one Ta atom adsorbed on the Rh(111) slab with an applied equibiaxial tensile strain of 3% was studied in PBEsol (remark: not checked against measurements), where its hopping diffusion barrier in the easiest direction equals 0.409 eV.

The metal atom (of those within 4 Å) whose 1s level changes most at an O vacancy (charge +2) in amorphous phase of In-Ga-Zn-O with 1:1:2 cation stoichiometry was studied in LAK on r²SCAN geometries (remark: such values missed their lab check, which had only other elements; a learned potential made the glass; most sites include a lasting rearrangement of the glass), where its size of the quadrupole coupling C_Q of ¹¹⁵In (mean over 7 sites where that is In) equals 293 MHz, its size of the quadrupole coupling C_Q of ¹¹⁵In (lowest of 7 sites where that is In) equals 174 MHz, its size of the quadrupole coupling C_Q of ¹¹⁵In (highest of 7 sites where that is In) equals 377 MHz and its scatter (1σ) of the size of the quadrupole coupling C_Q of ¹¹⁵In (over 7 sites where that is In) equals 73 MHz.

The recoil ejection of Ga from the surface of reconstructed a-InGaZnO₄ surface with OH (Ga atom 1.74 Å below the topmost atom, with 4 Ga-O bonds to the surface, 16.41 eV recoil along the outward surface normal, 1.16 nm² cell, 0 K, single trajectory) was studied in r²SCAN molecular dynamics (remark: a learned potential made the glass), where its greatest force pulling the Ga back equals 5.84 eV/Å, its rise of the Ga at the greatest force equals 1.42 Å, its angle of its flight from the normal (as the Ga comes clear) equals 12 degrees, its kinetic energy of its lateral motion (as the Ga comes clear) equals 0.06 eV, its kinetic energy of the slab (as the Ga comes clear) equals 2.16 eV and its largest displacement in the slab (as the Ga comes clear) equals 1.83 Å.

Within RPBE on rescaled rev-vdW-DF2 geometries, subsurface interstitial N under the stepped Ru(10-15) surface (the most weakly bound atom of an adsorbed layer of 9.9 N atoms/nm² (10 per cell), with the others left on the surface, most stable site 2.15 to 4.3 Å deep) (remark: the same calculation in rev-vdW-DF2 missed its lab check on pure metals; reference state: metastable, as a structure with two adatoms bonded lies lower) is found to have an energy relative to N on the surface of 1.08 eV.

Vacancy-assisted Ta migration in Ti₂AlN [P6₃/mmc, No. 194] (occupying the Al lattice site, associated with a missing Al atom) was studied in optB86b-vdW on r²SCAN geometries (remark: the same calculation in r2SCAN missed its lab check), where its activation energy of diffusion at a fixed vacancy concentration equals 0.86 eV.

Within LDA on r²SCAN+rVV10 geometries, a slab model of the orthorhombic Pca21 ZrO₂ (111) surface (free-standing, 6 cation layers) (polar c axis, 1 OH⁻ and 1 H⁺ on the positive and negative faces respectively, doping 2 Gd_Zr and 1 O vacancy per 46 Å², dopants at the positive-face surface cation layer) (remark: the same calculation in r2SCAN+rVV10 missed its lab check; includes a lasting rearrangement of the host; the doped film is only metastable with the dopants in the middle) is found to have a segregation energy from the film's middle (negative if favorable) of -0.972 eV per Gd.

Within r²SCAN ΔSCF on r²SCAN+rVV10 geometries, a surface Ti atom (bonded to 5 O, and to C of the adsorbate; 0.9 Å below the adsorbate-free surface's top heavy atom) beside the adsorbed product of the step ZnEt2 → ZnEt* + Et* on bare TiO₂ rutile (110) surface (surface concentration Γ = 0.87 nm⁻²) (remark: its lab check passed, but had no case like this; the product may have lower forms; less sure for a transition metal in a compound) is found to have an initial-state part of the Ti 2p3/2 shift (relative to the substrate's own line) of -0.64 eV.

One impact of a neutral 25 eV Ar atom on α-cristobalite SiO₂(101) with 4.9 single silanols per nm², after adding 2.5 HF per nm² (incidence along the surface normal, lateral distance 1.30 Å to the O atom 1.1 Å below the top and 0.26 Å to the Si atom 2.1 Å below the top, slab temperature 0 K) was studied in r²SCAN molecular dynamics (remark: one trajectory, not a mean), where its greatest recoil energy of any of the slab's O atoms equals 4.36 eV, its greatest recoil energy of any of the slab's H atoms equals 0.18 eV and its greatest recoil energy of any of the slab's F atoms equals 0.76 eV.

Within HSE06+D3(BJ)//r²SCAN+rVV10, a 4-atom Pd cluster on Si(111), with one CH3 on each top Si atom (lowest form found, unreacted with the surface) (remark: the same calculation in r2SCAN+rVV10 missed its lab check; an atom lies within the surface; the lowest form lies wholly beneath the top layer; the flat form isn't level) is found to have a binding energy per atom against free atoms (positive if bound) of 3.47 eV.

Within r²SCAN+rVV10, the added Zr atom (originally bonded to 6 F) carrying 2 I (the surface has 2 F fewer) on β-ZrF4(100) with one added ZrF4 unit (1.54 nm² cell) is found to have a Bader charge of the Zr atom of 2.58 e, a total Bader charge of the ligands of -0.96 e, an outward displacement of the Zr atom of 0.26 Å, a length of the Zr atom's shortest bond to the surface of 2.07 Å and a number of the Zr atom's remaining bonds to the surface of 3.

Within harmonic transition-state theory on r²SCAN+rVV10//rev-vdW-DF2, the reaction SiH2Cl2* → SiHCl2* + H* on Si-terminated NbSi2(10-12) precovered with 16.3 F per nm² (1.53 nm² cell) (remark: the same calculation in rev-vdW-DF2 missed its lab check on clean surfaces' barriers; the surface itself rearranges; the layer rearranges into a lower form than its reference; it may split as it lands; the layer has a lower arrangement that the search missed; counts from the reactant's rearranged layer; may include a further rebuilding of the surface; no saddle, and the path may rise further) is found to have a log10 of the forward rate constant in s⁻¹ (200 °C) of -2.3, a log10 of the forward rate constant in s⁻¹ (300 °C) of 0.4 and a log10 of the forward rate constant in s⁻¹ (400 °C) of 2.3.

Within HISS, near-interface V_Al, SiO₂ on the polar faces of Al₀.₂₅Ga₀.₇₅N (distance into Al₀.₂₅Ga₀.₇₅N from interface 1 of 3.1 Å, interface 1 being the metal-polar (0001) face of Al₀.₂₅Ga₀.₇₅N against SiO₂, neighbours 4 N) (remark: one site in one model; the defect moves or rebonds away from this site; not converged with the cell's size; a broken-symmetry spin state; the same calculation in HSE06 missed its lab check) is found to have an effective correlation energy U (charge +2) of -1.33 eV.